Computed values

Task: estimate the MACE-MPA-0 (machine-learned potential) result for Mo2AlC (space group R3m).
Answer: volume 13 Å³ per atom

Task: estimate the HSE06 hybrid DFT result for a (010)-oriented RbSnCl3 surface (space group Amm2) (15.2 Å thick) (remark: doubtful: the cells may differ in a second way, such as a distortion that only some of them made, so their differences needn't come from the stated change).
Answer: theoretical band gap 2.9 eV

Task: estimate the DFT-LDA result for a (110)-cut slab of CrRh4 (~13 Å thick ({210} of the parent cubic lattice)).
Answer: density of states within about 0.2 eV of the Fermi level 1.450 states/eV per atom, spin polarisation near the Fermi level 5.38 % and largest spin moment on one atom 1.011 μB

Q: What does HSE06 hybrid DFT give for the point defect As_Sb (site 1 of 2) in Y8Sb3Te4 (space group C2/m) (1/6 substitution)?
A: The density of states within about 0.4 eV of the Fermi level is 0.400 states/eV per atom.

Q: What does PET-OMat-S (machine-learned potential) give for RhCo (space group P2/m) (remark: without LO-TO splitting)?
A: The top optical phonon is 232 cm⁻¹.

Q: What does HSE06 hybrid DFT give for Ga2Al2N3P (space group Cmm2)?
A: The lattice constant a is 6.608 Å, the lattice constant b is 6.699 Å and the lattice constant c is 4.683 Å.

Task: estimate the LDA+SOC result for a (111) film of SrTl3 (about 8 Å thick) (remark: doubtful: the k-mesh, or the interpolation on it, may be too coarse).
Answer: density of states within about 0.2 eV of the Fermi level 0.558 states/eV per atom

Q: What does HSE06 hybrid DFT give for a (10-10)-oriented Hf2TlC MAX phase surface (8.6 Å thick)?
A: The density of states within about 0.2 eV of the Fermi level is 0.393 states/eV per atom.

Q: What does r2SCAN meta-GGA give for SrCa2Pd2 (space group P4/mbm)?
A: The density of states within about 0.4 eV of the Fermi level is 0.408 states/eV per atom.

Q: What does r2SCAN meta-GGA give for the (110) surface of ThRhSb (space group F-43m) (7.0 Å film)?
A: The surface energy is 1.2 J/m².

Task: estimate the rev-vdW-DF2 result for the point defect As_S (site 1 of 3) in TiPt4S3Se7 (space group P3m1) (1/9 substitution).
Answer: density of states within about 0.4 eV of the Fermi level 0.253 states/eV per atom

Q: What does r2SCAN meta-GGA give for Zr2TiAl3 (space group P63/mmc)?
A: The density of states within about 0.4 eV of the Fermi level is 0.859 states/eV per atom.

Q: What does r²SCAN+rVV10 give for a two-dimensional crystal of PbAt2 (space group R-3m) (layer count 1)?
A: The electron affinity is 3.7 eV.

Task: estimate the HSE12s result for the point defect Cd_Cu in ZrAuCu (space group P-6m2) (1/12 substitution).
Answer: density of states within about 0.4 eV of the Fermi level 0.520 states/eV per atom

Task: estimate the N12 result for Ta3Al2C (space group P4132).
Answer: energy of formation -0.5 eV per atom

Task: estimate the DFT-LDA result for Hf2Ta2TeS3Se4 (space group Cm) (remark: doubtful: it includes the strain energy of another functional's geometry).
Answer: energy of mixing from HfTaS2Se2 and HfTaTe2Se2 in the P2/m structure 5.736 meV/atom